First-principles data

r²SCAN+SOC run on Mg₄La₂NiAu (Amm2), neutral native lanthanum interstitial, cell size N_atoms = 32 finished: D(E) averaged from about 0.4 eV below to about 0.4 eV above E_F = 0.616 states/eV per atom
DFT (LDA) run on Ta₂PdS₆ (C2/m) finished: D(E) averaged from about 0.4 eV below to about 0.4 eV above E_F = 0.139 states/eV per atom
BEEF-vdW run on TaPtSe₂Te₂ (P3̄m1) finished: D(E) averaged from about 0.4 eV below to about 0.4 eV above E_F = 0.400 states/eV per atom
rVV10 run on ScCoGa₃ (Pm3̄m), lithium at the gallium position (14-fold site), substitution level 1/18 finished: D(E) averaged from about 0.4 eV below to about 0.4 eV above E_F = 0.531 states/eV per atom
HSEsol run on HfIrAl₂ (Cmcm), gold at the iridium position, substitution level 1/8 finished: D(E) averaged from about 0.4 eV below to about 0.4 eV above E_F = 0.281 states/eV per atom
DFT-r2SCAN run on NiAl₇ (Fm3̄m), tin at the aluminum position (next to 12 Al), substitution level 1/28 finished: D(E) averaged from about 0.4 eV below to about 0.4 eV above E_F = 0.399 states/eV per atom
r²SCAN+SOC run on Mg₂MoPd₉ (P4/mmm) finished: D(E) averaged from about 0.4 eV below to about 0.4 eV above E_F = 0.727 states/eV per atom
DFT-r2SCAN run on TiVAl₂ (I4/mmm), neutral titanium on the vanadium site, cell size N_atoms = 36 finished: D(E) averaged from about 0.4 eV below to about 0.4 eV above E_F = 0.640 states/eV per atom
r²SCAN+SOC run on MgZr3Pt2PdAl2 (Cm) finished: D(E) averaged from about 0.4 eV below to about 0.4 eV above E_F = 0.522 states/eV per atom
DFT-HSE06 run on AlB2-type YB₂ (P6/mmm), oxygen at the boron position, substitution level 1/16 finished: D(E) averaged from about 0.4 eV below to about 0.4 eV above E_F = 0.214 states/eV per atom
SOGGA11 run on Sr2Rh4AgSn3 (P-4m2) finished: D(E) averaged from about 0.4 eV below to about 0.4 eV above E_F = 0.474 states/eV per atom
DFT-HSE06 run on PtIn₂ (Fm3̄m), palladium at the indium position, substitution level 1/16 (remark: doubtful) finished: D(E) averaged from about 0.4 eV below to about 0.4 eV above E_F = 0.295 states/eV per atom
DFT (LDA) run on ScZrPSe (R3m), neutral native selenium interstitial, cell size N_atoms = 52 finished: D(E) averaged from about 0.4 eV below to about 0.4 eV above E_F = 0.375 states/eV per atom
r²SCAN+rVV10 run on NiCu₂Al (P4/mmm), zinc at the aluminum position, with 25% zinc finished: D(E) averaged from about 0.4 eV below to about 0.4 eV above E_F = 0.358 states/eV per atom
rev-vdW-DF2 run on MgScIrPt (P4mm) finished: D(E) averaged from about 0.4 eV below to about 0.4 eV above E_F = 0.267 states/eV per atom
DFT-HSE06 run on FeSi-type PdAl, magnesium at the palladium position, with 6.25% magnesium finished: D(E) averaged from about 0.4 eV below to about 0.4 eV above E_F = 0.141 states/eV per atom
DFT-HSE06 run on RuCo (P3m1), iridium at the cobalt position (site 3 of 5), with 20% iridium (remark: doubtful: the cell isn't fully relaxed) finished: D(E) averaged from about 0.4 eV below to about 0.4 eV above E_F = 0.509 states/eV per atom, spin polarisation in the vicinity of the Fermi level = -2.01 %, M_tot per cell = 10.84 μB, largest atomic spin magnetic moment = 2.297 μB
DFT-r2SCAN run on V₂AlN (R3̄m), neutral vanadium on the aluminum site, cell size N_atoms = 28 finished: D(E) averaged from about 0.4 eV below to about 0.4 eV above E_F = 0.826 states/eV per atom
optPBE-vdW run on Fe₅Co₂Ni (I4/mmm), neutral vacant iron site (next to 8 Fe), cell size N_atoms = 32 finished: D(E) averaged from about 0.4 eV below to about 0.4 eV above E_F = 0.925 states/eV per atom, spin polarisation in the vicinity of the Fermi level = -63.22 %, M_tot per cell = 67.27 μB, largest atomic spin magnetic moment = 2.759 μB
DFT-r2SCAN run on BaCaPt₂Ga₂ (P3̄m1), magnesium at the calcium position, substitution level 1/4 finished: D(E) averaged from about 0.4 eV below to about 0.4 eV above E_F = 0.538 states/eV per atom
HSE03 run on PdCu₅ (Cmmm), zinc at the palladium position, with 16.7% zinc finished: D(E) averaged from about 0.4 eV below to about 0.4 eV above E_F = 0.240 states/eV per atom
r²SCAN+SOC run on CaYPt₄Sn₂ (P6̄m2), gold at the platinum position (next to 3 Ca, 4 Pt, 3 Sn and 1 Y), substitution level 1/16 finished: D(E) averaged from about 0.4 eV below to about 0.4 eV above E_F = 0.449 states/eV per atom
DFT (LDA) run on ZrPd₂Cu (Pmmn), tantalum at the zirconium position, substitution level 1/8 finished: D(E) averaged from about 0.4 eV below to about 0.4 eV above E_F = 0.439 states/eV per atom
MS1 run on Ta₂Nb₂N₅ (Cm) finished: D(E) averaged from about 0.4 eV below to about 0.4 eV above E_F = 0.200 states/eV per atom
DFT (LDA) run on fluorite-type PtSn₂ (Fm3̄m), tantalum at the platinum position, substitution level 1/8 finished: D(E) averaged from about 0.4 eV below to about 0.4 eV above E_F = 0.434 states/eV per atom
DFT-PBEsol run on rock-salt TiN (Fm-3m), Na substituting for Ti, 1 in 27 finished: D(E) averaged from about 0.4 eV below to about 0.4 eV above E_F = 0.375 states/eV per atom
DFT-HSE06 run on Nb₂Mn₃Ge (P6₃/mmc), bismuth at the germanium position, with 25% bismuth (remark: doubtful: the cells may be in different spin or electronic states, so their differences needn't come from the stated change) finished: D(E) averaged from about 0.4 eV below to about 0.4 eV above E_F = 0.554 states/eV per atom, spin polarisation in the vicinity of the Fermi level = 13.84 %, M_tot per cell = 40.59 μB
DFT-PBEsol run on Y2Pt3ZnGa4 (P-4m2) finished: D(E) averaged from about 0.4 eV below to about 0.4 eV above E_F = 0.507 states/eV per atom
DFT (LDA) run on LaY₃Zn₃Ga (R3m) finished: D(E) averaged from about 0.4 eV below to about 0.4 eV above E_F = 0.865 states/eV per atom
DFT-PBEsol run on SrLaNiO₄ (Cmcm) finished: D(E) averaged from about 0.4 eV below to about 0.4 eV above E_F = 0.202 states/eV per atom
DFT-r2SCAN run on ScZrN (P3m1) finished: D(E) averaged from about 0.4 eV below to about 0.4 eV above E_F = 0.693 states/eV per atom
DFT-r2SCAN run on ZrVMn4 (F-43m), neutral Mn vacancy, 24-atom cell (remark: doubtful) finished: D(E) averaged from about 0.4 eV below to about 0.4 eV above E_F = 0.911 states/eV per atom, spin polarisation in the vicinity of the Fermi level = -3.88 %, M_tot per cell = 23.19 μB, largest atomic spin magnetic moment = 3.087 μB